Computed values

Sr₂MnNbO₆ (Fm3̄m, cubic), initial space group I4/mmm by DFT (PBEsol) (remark: doubtful) → enthalpy of formation -2.8 eV atom⁻¹
Zn₂LaBiO₆ (R3̄, rhombohedral) by MACE-MPA-0+D3(BJ) (machine-learned potential) → minimum optical phonon frequency ω_min at the Γ point (imaginary modes negative) 63.85 cm-1
Cd₃Sn₂SSe₄ (R3m, rhombohedral) by DFT (r2SCAN) → enthalpy of formation -0.5 eV atom⁻¹
SrGa2 (P6/mmm) by DFT (r2SCAN) → unit-cell parameter a 4.307 angstrom, lattice parameter c 4.790 angstrom, mass density 4.899 g/cm3, avg. NN distance rNN 2.809 angstrom, shortest Sr nearest-neighbour distance 3.452 angstrom, longest Sr bond length in the first coordination shell 3.452 angstrom; vs expt.: a = 4.345 Å (AlB2 type)